DFT results

| compound | case | method | remark | d(Ti–C) at the transition state for the bond being cleaved [Å] | net atomic Bader charges summed over the adsorbate in the transition state [e] | zero-point energy correction to the forward activation energy [eV] |
|---|---|---|---|---|---|---|
| reaction Ti(CH3)Cl* → TiCl* + CH3* on Al-terminated Al3Ti(110) precovered with 5.7 Al(CH3) per nm² | 1.4 nm² surface supercell | rev-vdW-DF2 | the layer has a lower arrangement that the search missed; the saddle has no imaginary mode on a rigid slab; the search may have missed a lower arrangement of the layer | 3.76 | -0.57 | -0.01 |